{"formula": "Si(100)-(2×1), with one H on each dimer atom", "case": "etch step (*O)(*Si)(*SiH)SiH + HCl(g) → (*Si)(*SiH)SiHCl + *OH (HCl breaking the Si-O back bond; O inserted in one of its back bonds), 1.18 nm² cell", "xc": "r2SCAN+rVV10", "Si-Cl distance at the transition state (a bond that the reaction forms) [Å]": 2.25, "O-H distance at the transition state (a bond that the reaction forms) [Å]": 0.98, "chlorine–hydrogen separation in the transition state for the bond that breaks [Å]": 2.12, "silicon–oxygen separation in the transition state for the bond that breaks [Å]": 1.93}
{"formula": "low-cristobalite SiO2(101) carrying 4.9 single silanol (≡Si–OH) sites per nm²", "case": "etch step (*O)3SiBr + HCl(g) → (*O)3SiCl + HBr(g) (HCl replacing Br), A_cell = 1.63 nm²", "xc": "r2SCAN+rVV10", "Si-Cl distance at the transition state (a bond that the reaction forms) [Å]": 2.43, "Br-H distance at the transition state (a bond that the reaction forms) [Å]": 1.68, "chlorine–hydrogen separation in the transition state for the bond that breaks [Å]": 1.53, "silicon–bromine separation in the transition state for the bond that breaks [Å]": 2.72, "lower bound on the imaginary frequency of the transition state [cm-1]": 258}